Calculated properties

Compound & Symmetry & Method & Absolute difference between majority- and minority-spin VBM energies [eV] & Opposite-spin conduction band edge above the CBM [eV] \\
\hline
NiPm$_6$Si$_2$S$_{14}$ & P3 & DFT-r2SCAN & 0.18 & 0.39 \\
UPbTl$_2$Br$_8$ & P$\bar{1}$ & r2SCAN+U & 0.05 & 0.96 \\
PbNiMo2O8 & P-3m1 & r2SCAN+U & 0.14 & 0.05 \\
PuRbP$_2$S$_7$ & P2$_1$/c & DFT-r2SCAN & 1.04 & 1.10 \\
Cs3VBr7 & P4/mbm & r2SCAN+U+rVV10 & 0.02 & 1.07 \\
In2PaBr6 & P21/c & r2SCAN+rVV10 & 1.32 & 0.43 \\
Rb$_2$CuCr$_4$O$_{14}$·2H$_2$O & P$\bar{1}$ & r2SCAN+U & 0.04 & 0.30 \\
ULi$_4$F$_8$ & Pnma & r2SCAN+U & 3.39 & 0.83 \\
Al$_2$InBa$_3$O$_8$ & C2/m & DFT-r2SCAN & 0.03 & 3.14 \\
RbTl2UI6 & R3 & r2SCAN+U & 1.07 & 0.38 \\
La2MnVO6 & P21/c & r2SCAN+U & 2.11 & 0.81 \\
Am$_3$ScO$_6$ & R$\bar{3}$ & DFT-r2SCAN & 2.70 & 1.54 \\
USc$_2$Na$_3$Se$_6$ & C2/m & DFT-r2SCAN & 1.86 & 0.17 \\
K4NpPu3O8 & R-3m & r2SCAN+U & 0.54 & 0.19 \\
NpPu4O10 & I4/m & r2SCAN+U & 1.44 & 0.97 \\
WPaPbO$_6$ & P$\bar{3}$1c & DFT-r2SCAN & 2.42 & 0.25 \\
EuCO$_2$Cl & C2/m & DFT-r2SCAN & 3.37 & 0.10 \\
Gd2W2O7 & I41/a & r2SCAN+U & 2.80 & 0.97 \\
BiEuBa$_2$Na$_3$Sb$_2$ & Amm2 & r2SCAN+rVV10 & 0.84 & 0.17 \\
Rb5Te2I2 & Cmce & r2SCAN+rVV10 & 0.59 & 1.32 \\
Fr$_2$CrCl$_5$·4H$_2$O & C2/c & r2SCAN+U & 0.22 & 0.94 \\
AgRa$_2$Br$_6$ & P2$_1$/c & r2SCAN+rVV10 & 0.24 & 3.69 \\
C$_{12}$H$_{10}$Eu$_2$O$_{16}$ & P$\bar{1}$ & r2SCAN+rVV10 & 0.07 & 3.17 \\
PuU$_2$Tl$_3$Se$_6$ & C2/m & r2SCAN+rVV10 & 1.29 & 0.81 \\
K3Ba2AmO6 & C2/m & DFT-r2SCAN & 0.93 & 1.65 \\
C$_{18}$H$_{12}$CrN$_3$O$_2$ & P$\bar{1}$ & r2SCAN+rVV10 & 0.02 & 0.04 \\
Am3Si6N11 & P4bm & DFT-r2SCAN & 0.97 & 2.44 \\
europous iodide & Pnma & r2SCAN+rVV10 & 2.44 & 0.50 \\
CeLaK$_2$S$_4$ & P2/m & r2SCAN+rVV10 & 2.05 & 0.09 \\
WLiCl$_6$ & P1 & r2SCAN+U+rVV10 & 0.12 & 0.17 \\
NpLi$_2$K$_2$S$_4$ & C2/m & DFT-r2SCAN & 0.80 & 0.93 \\
C$_{14}$H$_8$CuN$_6$O$_2$ & P$\bar{1}$ & r2SCAN+rVV10 & 0.72 & 0.04 \\